Formula  Case  Theory  Remark  Core-level Hf 4f7/2 binding energy (from the vacuum level of the adsorbate-free surface, calibrated to one measured line) [eV]
F-terminated m-HfO₂(1̄11) (18.3 F nm⁻²)  surface Hf atom (bonded to 5 F and O, and to O of the adsorbate; 0.8 Å below the adsorbate-free surface's top heavy atom) beside intact adsorbed acetylacetone (enol), adsorbate coverage of 0.76 per nm²  r²SCAN ΔSCF on r²SCAN+rVV10 geometries  its lab check passed, but had no case like this; the surface is metastable, as it has a lower form; its calibration, in a metal, may not carry over; a bond of the surface opens; less sure for a transition metal in a compound  25.65